Simulation summary

crystal  system  theory  remark  transition-state energy relative to the gas-phase reactant [eV]
CH3CH(CH3)OH* → CH3C(CH3)OH* + H* on Ru(0001) already carrying 2.9 × 10¹⁴ PF3/cm²  1.02 nm² cell  r²SCAN+rVV10//rev-vdW-DF2  the same calculation in rev-vdW-DF2 missed its lab check on clean surfaces' barriers; any barrier to entering the layer is left out  -0.45
H2O(ads) → OH(ads) + H(ads) on MeCp-covered Ir(111) (1.9 MeCp/nm²)  1.61 nm² cell  rev-vdW-DF2  this method missed its lab check on clean surfaces' barriers; any barrier to entering the layer is left out  0.27
the reaction MoBr4* → MoBr3* + Br* on Mo(110) precovered with 10.7 NH per nm²  1.12 nm² cell  RPBE//rev-vdW-DF2  -  -0.70
CH3CH(CH3)OH* → CH3CH(CH2)OH* + H* on Rh(111) already carrying 3.0 × 10¹⁴ CH2CHCH2/cm²  1.01 nm² cell  RPBE//rev-vdW-DF2  any barrier to entering the layer is left out  1.70